Calculated properties

crystal  space group  method  result
hexagonal ordered TiSb0.5P0.5  P6_3/mmc  r2SCAN  real dielectric function ε1(633 nm) 3.8; ε″(633 nm) 15
BaCo(AsO4)2  R-3  r²SCAN+U  net magnetization 0.00 Bohr magnetons per atom